DFT results

| compound | symmetry | system | method | remark | result |
|---|---|---|---|---|---|
| tetragonal Ba2CoSi2O7 | - | Cu-on-Co substitution (Cu_Co), substituted fraction x = 1/4 | PBEsol+DMFT | - | highest long-lived on-site d-electron moment in the paramagnetic (PM) phase 2.878 μ_B; largest equal-time local magnetic moment of any d shell 2.900 μ_B |
| Co2Al3 | P-3m1 | - | PBEsol+DMFT | - | highest long-lived on-site d-electron moment in the paramagnetic (PM) phase 0.171 μ_B; largest equal-time local magnetic moment of any d shell 1.332 μ_B; mass enhancement factor 1.335 |
| Ba3CrO5 | I4/mcm, no. 140 | neutral Cr-site vacancy (V_Cr), 36 atoms/cell | PBEsol+DMFT | doubtful: the run may have ended in a false, metastable or unconverged electronic or spin state | highest long-lived on-site d-electron moment in the paramagnetic (PM) phase 1.665 μ_B; largest equal-time local magnetic moment of any d shell 2.163 μ_B |
| PdNi4AlP | P4/mmm, no. 123 | Ga-on-Al substitution (Ga_Al), substituted fraction x = 1/4 | PBEsol+DMFT | - | highest long-lived on-site d-electron moment in the paramagnetic (PM) phase 0.024 μ_B; largest equal-time local magnetic moment of any d shell 0.985 μ_B |